ZrPdAg2 in I4/mmm by BEEF-vdW → ΔEf -0.2 eV atom⁻¹
Hf2NbRu2Cu in P4mm by DFT-r2SCAN → ΔEf -0.5 eV atom⁻¹
Ag3In2 in P-3m1 by DFT-PBEsol → ΔEf 0.0 eV atom⁻¹
Zr2VN in Immm by PET-MAD-S 1.6 (machine-learned potential) → ΔEf -0.9 eV atom⁻¹
Zr3ZnPtNiAl3 in P-6 by DFT-HSE06 (remark: doubtful: it includes the strain energy of another functional's geometry) → ΔEf -0.8 eV atom⁻¹
Sc2S2Te in R3m by DFT (LDA) → ΔEf -1.7 eV atom⁻¹
Be2GePbP4 in I-4 by LAK (remark: doubtful: it includes the strain energy of another functional's geometry) → ΔEf -0.2 eV atom⁻¹
Pd2AlGa in P4/mmm by DFT-HSE06 → ΔEf -0.9 eV atom⁻¹
CaPbTi2O6 in Pmm2 by LAK (remark: doubtful: it includes the strain energy of another functional's geometry) → ΔEf -3.1 eV atom⁻¹
Be2Ge2P3Sb in C2 by DFT-r2SCAN → ΔEf -0.2 eV atom⁻¹
La4CSeS2 in P2/m by DFT (LDA) (remark: doubtful: it includes the strain energy of another functional's geometry) → ΔEf -1.6 eV atom⁻¹
ScIn2AlN4 in R-3m by DFT (LDA) → ΔEf -0.9 eV atom⁻¹
LiSr2NTe in P4/mmm by TPSS → ΔEf -1.1 eV atom⁻¹
PdAg in Pmmn by DFT-r2SCAN → ΔEf -0.1 eV atom⁻¹
Ag2Ga2SSe3 in C2 by TM → ΔEf -0.4 eV atom⁻¹
La2RuCu3 in R-3m by SevenNet-0 (machine-learned potential) → ΔEf -0.2 eV atom⁻¹